{"compound": "WFeNiIr", "space_group": "I-4m2, no. 119", "method": "r2SCAN meta-GGA", "C_abs/V of a small sphere in water (400–700 nm) [μm²/μm³]": 8.2, "C_abs/V of a small sphere in water (700–1350 nm) [μm²/μm³]": 3.2}
{"compound": "YPt5Al2", "space_group": "I4/mmm", "method": "r2SCAN meta-GGA", "C_abs/V of a small sphere in water (400–700 nm) [μm²/μm³]": 11, "C_abs/V of a small sphere in water (700–1350 nm) [μm²/μm³]": 4.6}
{"compound": "CaMg2Sn3", "space_group": "Cmmm", "method": "r2SCAN meta-GGA", "C_abs/V of a small sphere in water (400–700 nm) [μm²/μm³]": 14, "C_abs/V of a small sphere in water (700–1350 nm) [μm²/μm³]": 3.6}
{"compound": "Hf3Ni2Cu4", "space_group": "P-62m, no. 189", "method": "r2SCAN meta-GGA", "C_abs/V of a small sphere in water (400–700 nm) [μm²/μm³]": 15, "C_abs/V of a small sphere in water (700–1350 nm) [μm²/μm³]": 5.6}